DFT results

Calculations on a substitutional Si impurity at the P site (SiP) in GaP with DD-RSH-CAM (remark: a further charge may be stable; this method missed its lab check) yield a highest thermodynamically stable charge state of 0.00 e and a q_min (lowest stable charge state) of -1 e.
With hybrid DFT (HSE06), we obtain for a Co interstitial defect (Coᵢ) in zinc-blende AlP (#216) (remark: a lower state may be missing; a charge may not be stable; this method missed its lab check) a highest thermodynamically stable charge state of 2 e.
Calculations on La on C's site in C (Fd-3m) with hybrid DFT (HSE06) (remark: a charge may not be stable; not checked against measurements) yield a highest thermodynamically stable charge state of 2 e.
Calculations on W on Hf's site in HfZrO4 (P21) (an ordered alloy) with r2SCAN with HSE06 band edges yield a highest thermodynamically stable charge state of 2 e and a q_min (lowest stable charge state) of -4 e.
With hybrid DFT (HSE06), we obtain for a substitutional S impurity at the O site (SO) in Pb₂ZrTiO₆ (#160) (occupying the 9b position, with site-to-neighbor distances to 1 Ti and 1 Zr averaging 2.05 Å) (remark: a further charge may be stable) a highest thermodynamically stable charge state of 6 e and a q_min (lowest stable charge state) of 0.00 e.
With hybrid DFT (HSE06), we obtain for interstitial Cl in cristobalite-like GeSe2 (I-42d) (remark: a lower state may be missing; this method missed its lab check) a highest thermodynamically stable charge state of 1 e and a q_min (lowest stable charge state) of -1 e.
Calculations on a substitutional Ru impurity at the Ga site (RuGa) in GaAs with r2SCAN with HSE06 band edges yield a highest thermodynamically stable charge state of 1 e.
With r2SCAN with HSE06 band edges, we obtain for a substitutional H impurity at the As site (HAs) in CuAu-I GaAlAs₂ (chemically ordered alloy) (remark: a further charge may be stable) a highest thermodynamically stable charge state of 2 e and a q_min (lowest stable charge state) of -2 e.
Calculations on Sn on Al's site in AlSb (F-43m) with hybrid DFT (HSE06) (remark: a lower state may be missing; a further charge may be stable; this method missed its lab check) yield a highest thermodynamically stable charge state of 1 e and a q_min (lowest stable charge state) of -1 e.
With DD-RSH-CAM, we obtain for Cu on Ge's site in Ge4Se3S (P-1) (an ordered alloy, on the 2i site with 1 S + 2 Se neighbours at a mean 2.53 Å) (remark: this method missed its lab check) a highest thermodynamically stable charge state of 0.00 e and a q_min (lowest stable charge state) of -1 e.
Calculations on a substitutional Sn impurity at the Sb site (SnSb) in InSb with hybrid DFT (HSE06) (remark: this method missed its lab check) yield a highest thermodynamically stable charge state of 0.00 e and a q_min (lowest stable charge state) of -1 e.
With DD-RSH-CAM, we obtain for a substitutional Au impurity at the W site (AuW) in 2H-WSe₂ a highest thermodynamically stable charge state of 1 e.
Calculations on a Ti interstitial defect (Tiᵢ) in beta-Si₃N₄ with hybrid DFT (HSE06) (remark: a lower state may be missing; this method missed its lab check) yield a highest thermodynamically stable charge state of 2 e.
With hybrid DFT (HSE06), we obtain for Ni on Pb's site in tetragonal PbTiO3 (P4mm) (remark: this method missed its lab check) a highest thermodynamically stable charge state of 1 e.
With r2SCAN+rVV10 with HSE06 band edges, we obtain for a substitutional Si impurity at the Mo site (SiMo) in 3R-MoS₂ (#160) a highest thermodynamically stable charge state of 0.00 e and a q_min (lowest stable charge state) of -2 e.
Calculations on a Na interstitial defect (Naᵢ) in Si with r2SCAN with HSE06 band edges (remark: a lower state may be missing) yield a highest thermodynamically stable charge state of 1 e and a q_min (lowest stable charge state) of 0.00 e.